DFT results

## PbAl₂HfO₆ (I-42m, no. 121), at 20 GPa
DFT-PBEsol results
unit-cell parameter a: 5.047 Å
lattice parameter c: 7.460 Å
ρ_calc: 9.361 g/cm3
average nearest-neighbor distance ⟨d_NN⟩: 1.947 Å
shortest O–X distance (X in the first shell): 1.862 Å
maximum distance from O to its first-shell neighbors: 2.084 Å

## Zn₄S₅F₃ (Imm2, no. 44), on the lattice of Ni4S5F3
DFT-PBEsol results
N(E) within ~0.4 eV of E_F: 0.223 states/eV per atom